Calculated properties

PBEsol on HSE06 geometries gives the Cu–vacancy complex (Cu(Zn)–V(Zn)) in zincite (ZnO) (charge 0, spin 3/2, about C1 symmetry, nucleus: Zn with 4 O at 1.94 to 2.00 Å, 5.63 Å from the atom with the most spin) (remark: another electronic state than HSE06's; sensitive to the k-mesh) a quadrupole coupling eQVzz/h of ⁶⁷Zn of 10.9 MHz and a net spin on the atom (in its Voronoi cell) of 0.010 electrons.

PBEsol on HSE06 geometries predicts that N on O's site in InGaZnO4 (P2/m) (Ga and Zn ordered in rows, charge +1, spin 1, on the O site with 2 Ga and 2 Zn at a mean 1.99 Å, about Cs symmetry, nucleus: Zn with 3 O at 1.95 to 1.97 Å and 1 N at 2.04 Å, 2.04 Å from the atom with the most spin, mean of 2 alike) (remark: this charge is never the stable one) has a quadrupole coupling eQVzz/h of ⁶⁷Zn of 17.5 MHz and a net spin on the atom (in its Voronoi cell) of 0.065 electrons.

DFT-HSE06 gives the As–Zn complex (As(Si)–Zn(Si)) in diamond cubic Si (Fd-3m) (charge +1, spin 1, about C3v symmetry, nucleus: Zn with 3 Si at 2.43 to 2.44 Å and 1 As at 2.44 Å, part of the defect and with the most spin) (remark: the ground state is unsure; probably depends on the cell's size) a quadrupole coupling eQVzz/h of ⁶⁷Zn of -5.01 MHz, a field-gradient asymmetry η of 0.00, a net spin on the atom (in its Voronoi cell) of 0.233 electrons, a net s spin on the atom (in its PAW sphere) of -0.006 electrons, a net p spin on the atom (in its PAW sphere) of 0.115 electrons and a net d spin on the atom (in its PAW sphere) of 0.014 electrons.